DFT-HSE06 predicts that orthorhombic C₁₂H₁₂DyNaO₁₂ (C222₁) (remark: 4f levels left out) has a calculated band gap of 3.8 eV. r2SCAN+U predicts that cubic Fr₃MoF₆ (Fm3̄m) has an effective density of valence states at 300 K of 5.3e+21 per cm³ and a distance to the next valence band of its spin of 0.00 eV. DFT-r2SCAN predicts that rhombohedral Sc₃Rh₄Bi (R3̄m) has a plasma frequency of 2.83 eV, a rms Fermi velocity of 3.44 ×10⁵ m/s, a resistivity times mean free path of 23.8 ×10⁻¹⁶ Ω m², a lowest plasma frequency of 2.76 eV, a highest plasma frequency of 2.95 eV and a resistivity times mean free path along best axis of 20.5 ×10⁻¹⁶ Ω m². r2SCAN+rVV10 predicts that monoclinic Na₂BaCeCl₈ (P2/m) has a formation energy of -2.4 eV per atom.